{"formula": "Sc-Ni-Hg compound Sc3Ni2Hg", "sg": "P4/mmm, No. 123", "xc": "DFT (LDA)", "remark": "doubtful: it includes the strain energy of another functional's geometry", "ΔHf [eV per atom]": -0.5}
{"formula": "CsKTa2O6", "sg": "Fm-3m", "xc": "BLYP", "remark": "doubtful: it includes the strain energy of another functional's geometry", "ΔHf [eV per atom]": -2.7}
{"formula": "InAl3As2Sb2", "sg": "Pm", "xc": "DFT (PBEsol)", "ΔHf [eV per atom]": -0.2}
{"formula": "La-Au-Sn compound LaAu4Sn", "sg": "P6/mmm, No. 191", "xc": "DFT (r2SCAN)", "ΔHf [eV per atom]": -0.5}
{"formula": "In2Al2AsP3", "sg": "P3m1", "xc": "rSCAN", "remark": "doubtful: it includes the strain energy of another functional's geometry", "ΔHf [eV per atom]": -0.5}
{"formula": "VIrGe", "sg": "F-43m", "xc": "DFT (PBEsol)", "ΔHf [eV per atom]": -0.4}
{"formula": "RaHfO3 (radium hafnium oxide)", "sg": "Pm-3m, No. 221", "xc": "DFT (LDA)", "ΔHf [eV per atom]": -3.7}
{"formula": "ScAgSn", "sg": "P-6m2", "xc": "DFT (r2SCAN)", "ΔHf [eV per atom]": -0.4}